* Cu6TaO8 (space group I422), (110) surface: r²SCAN surface energy γ 0.74 J/m2
* NdFe2Si2 (space group I4/mmm), (103) surface: r²SCAN surface energy γ 1.47 J/m2
* Ti₂TcBe(103) slab (space group P4/mmm, tetragonal): r²SCAN surface energy γ 2.58 J/m2
* CrS$_2$ (0001) surface (space group P$\bar{3}$m1, #164): r²SCAN+rVV10 surface energy γ 0.29 J/m2
* B$_2$Ba$_2$CaN$_4$ (10$\bar{1}$1) surface (space group R$\bar{3}$m, #166): r²SCAN+rVV10 (remark: may be polar) surface energy γ 1.47 J/m2
* NaS$_4$SiSr$_4$ (101) surface (space group P$\bar{4}$2m, #111): r²SCAN surface energy γ 0.46 J/m2
* BiO$_6$TeY (010) surface (space group P2$_1$2$_1$2$_1$, #19): r²SCAN surface energy γ 0.65 J/m2
* Cd3Sn (space group Pmmn), (100) surface: r²SCAN surface energy γ 0.39 J/m2
* SrPt3Al2 (space group P6/mmm), (11-21) surface: r²SCAN surface energy γ 1.38 J/m2
* Er$_4$N$_4$W (110) surface (space group P4/nmm, #129): r²SCAN surface energy γ 1.42 J/m2
* Ir$_3$La$_2$Ru (01$\bar{1}$2) surface (space group P$\bar{3}$m1, #164): r²SCAN+rVV10 surface energy γ 1.99 J/m2
* CMo$_{12}$ (001) surface (space group P4/nmm, #129): r²SCAN surface energy γ 1.94 J/m2
* CdS$_3$Sc$_2$Se (01$\bar{1}$5) surface (space group R$\bar{3}$m, #166): r²SCAN+rVV10 surface energy γ 0.84 J/m2
* alpha-O$_3$Ti$_2$ (0001) surface: r²SCAN surface energy γ 1.84 J/m2
* Pd$_{16}$Si$_7$Zr$_6$ (311) surface (space group Fm$\bar{3}$m, #225): r²SCAN surface energy γ 1.93 J/m2
* C$_2$NTaTi$_2$ (20$\bar{2}$1) surface (space group P6$_3$/mmc, #194): r²SCAN surface energy γ 2.56 J/m2
* Co8Ni (space group I4/mmm), (411) surface: r²SCAN surface energy γ 2.58 J/m2
* Be$_4$BrClP$_2$ (001) surface (space group I$\bar{4}$2m, #121): r²SCAN+rVV10 (remark: may be polar) surface energy γ 1.13 J/m2
* TiPdPt2 (space group P4/mmm), (110) surface: r²SCAN surface energy γ 2.27 J/m2
* ZnF$_2$·H$_2$O (110) surface (space group Cmcm, #63): r²SCAN surface energy γ 0.27 J/m2
* MnPdHg (space group I4mm), (110) surface: r²SCAN surface energy γ 0.99 J/m2
* B$_2$C$_2$Mg (102) surface (space group Pbcm, #57): r²SCAN surface energy γ 1.56 J/m2
* ordered MnGe$_{0.25}$Si$_{0.75}$ (11$\bar{2}$0) surface (space group R3, #146): r²SCAN surface energy γ 1.56 J/m2
* AsB$_4$P$_3$ (10$\bar{1}$1) surface (space group P3m1, #156): r²SCAN+rVV10 (remark: may be polar) surface energy γ 2.01 J/m2
* Sc2Os (space group Pnma), (010) surface: r²SCAN surface energy γ 1.46 J/m2
* LaMoNO$_5$Sr$_2$ (010) surface (space group Cmc2$_1$, #36): r²SCAN surface energy γ 0.73 J/m2
* Al$_5$BeLi$_4$Mg$_4$NaTe$_{20}$Zn$_5$ (101) surface (space group I$\bar{4}$, #82): r²SCAN (remark: perhaps lowered by a distortion) surface energy γ 0.43 J/m2
* BiTe (space group R-3m), (0001) surface: r²SCAN surface energy γ 0.05 J/m2
* marcasite-type As$_2$Os (101) surface: r²SCAN surface energy γ 1.50 J/m2
* monoclinic BaBiO$_3$ (11$\bar{1}$) surface (space group C2/m, #12): r²SCAN+rVV10 (remark: perhaps lowered by a distortion) surface energy γ 0.68 J/m2
* Fe$_2$O$_3$ (100) surface (space group Pnnm, #58): r²SCAN surface energy γ 1.07 J/m2 [lab value: Fe2O3 (R-3c): mean surface energy 1.357 J/m²]
* As$_2$GeRh$_4$Sb (10$\bar{1}$) surface (space group Pm, #6): r²SCAN+rVV10 surface energy γ 1.46 J/m2